crystal & symmetry & theory & remark & excess enthalpy over a mechanical mixture of F-43m CdTe and F-43m CdSe [meV/atom] \\
\hline
cubic Cd4Te3Se & P-43m, #215 & r²SCAN+rVV10 & doubtful: it includes the strain energy of another functional's geometry & 10.29 \\